Computed values

| Crystal | Symmetry | Case | Method | Remark | Result |
|---|---|---|---|---|---|
| CrIr5 | P4/mmm, tetragonal | - | PET-OMat-S (machine-learned potential) | without LO-TO splitting | highest-frequency Γ mode without LO–TO splitting 257 cm⁻¹ |
| Mn2FePtNi2 | P4mm | (110) surface, 3.8 Å film | HSE | doubtful: the run may have ended in a false, metastable or unconverged electronic or spin state | vacuum work function 4.31 eV |
| Cu2ZnSiSe4 | Pmn21 | Pb substituting for Si, 1 in 4 | HSE | - | theoretical energy of the lowest unoccupied state relative to the highest occupied state 0.776 eV |
| Ga2AlAs3 | I-4m2, tetragonal | - | r²SCAN | - | highest Gamma-point phonon wavenumber of the calculated cell 380.7 cm⁻¹ |